First-principles data

According to r2SCAN with HSE06 band edges, Mg vacancy in Mg4ZnO5 [C2/m] (site 4i at 0.2 0 0.8) has a unpaired electrons (charge -1) of 1 and a unpaired electrons (charge -2) of 0.00.

According to r2SCAN+rVV10 with HSE06 band edges, Cl on S's site in Cs3AsS4 [Pnma] (site 4c at 0.21 0.25 0.75) has an emission width at 300 K (electron capture at charge +1) of 0.61 eV.

According to r2SCAN+rVV10, the (10-10) surface of hexagonal antiperovskite Ba3SbN [P63/mmc] (ending in Sb over Ba) has a surface energy of 0.56 J/m².

According to r2SCAN+U, a Ni₂Te₃O₈(001) slab [No. 15] (terminated by O over Te) has a moment within spheres of topmost atoms (Ni) of 1.66 μB.

According to DFT (r2SCAN), a Ti₃Pd₅(100) slab [No. 123] (terminated by TiPd₃ over Ti₂Pd₂) has a work function of 4.18 eV.

At the DFT (r2SCAN) level, a complex of substitutional Al and substitutional N in C (carbon) [No. 227] shows a binding energy (positive if they attract) (Al_C(0) + N_C(+1) → Al_C–N_C(+1)) of 2.34 eV, a binding energy (positive if they attract) (Al_C(-1) + N_C(+1) → Al_C–N_C(0)) of 3.09 eV, a binding energy (positive if they attract) (Al_C(-1) + N_C(0) → Al_C–N_C(-1)) of 1.90 eV and a binding energy (positive if they attract) (Al_C(-1) + N_C(-1) → Al_C–N_C(-2)) of 1.33 eV.

According to r2SCAN with HSE06 band edges, Eu on Pr's site in NaPrO2 [I41/amd] has a unpaired electrons outside 4f shells (charge +1) of 5, a unpaired electrons outside 4f shells (charge 0) of 6 and a unpaired electrons outside 4f shells (charge -1) of 7.

At the DFT (r2SCAN) level, a Ta₄MoFe(100) slab [No. 123] (terminated by a half layer of Ta₂Mo over Ta₂Fe) shows a tensile surface stress averaged over directions of 2.3 N/m.

At the r2SCAN with HSE06 band edges level, an O-on-N substitution in wurtzite-derived beryllium silicon nitride (on the 4a site, fractional coordinates 0.08, 0.13, 0.38) shows a transition level above valence band (+1/-1) of 5.26 eV and a transition level below conduction band (+1/-1) of 1.24 eV.

At the r2SCAN with HSE06 band edges level, Mg on the Ga site in CuMg₂GaS₄ [No. 121] (at the allowed chemical potentials that minimize its formation energy) (remark: further charges may be stable) shows a formation energy with Fermi level in mid gap of 0.21 eV.

At the r2SCAN with HSE06 band edges level, an Al-on-Si substitution in La₃AgSiSe₇ [No. 173] (at the allowed chemical potentials that minimize its formation energy) (remark: further charges may be stable) shows a formation energy with Fermi level in mid gap of -0.36 eV.

According to r2SCAN+rVV10, a random substitutional alloy of ZrₓTe₁₋ₓSe₂ (x = 0.741) [No. 164] has a mixing energy of 10.1 meV/atom, an interaction parameter of 0.158 eV per shared site, a density of 5.44 g/cm³ and a volume above Vegard's law of 0.8 %.

According to DFT (r2SCAN), La migration by the vacancy mechanism in TiO2 [P42/mnm] (rutile, on Ti's site, paired with a vacancy of Ti, charge -5) (remark: The guest and the vacancy have formal charges of one sign, so they may repel, and be kept together only by the definition) has a migration barrier (in all three dimensions) of 2.07 eV.

At the r2SCAN+rVV10 with HSE06 band edges level, H in an interstitial position in Cd₃BeTe₄ [No. 121] shows a transition level above valence band (+1/-1) of 0.84 eV and a transition level below conduction band (+1/-1) of 1.23 eV.

According to hybrid DFT (HSE06), a HgBeS₂(110) slab [No. 33] (terminated by BeS over BeS, from the bulk band edges) has an ionization energy of 6.69 eV.

According to r2SCAN with HSE06 band edges, a F-on-O substitution in K-phase YSiO₂N [No. 15] (site (0.14, 0.15, 0.2), multiplicity 8, Wyckoff letter f) (remark: further charges may be stable; By its imaginary polar vibration the perfect crystal would distort at 0 K, and these numbers are for the undistorted form) has a transition level above valence band (+1/-1) of 4.17 eV and a transition level below conduction band (+1/-1) of 1.60 eV.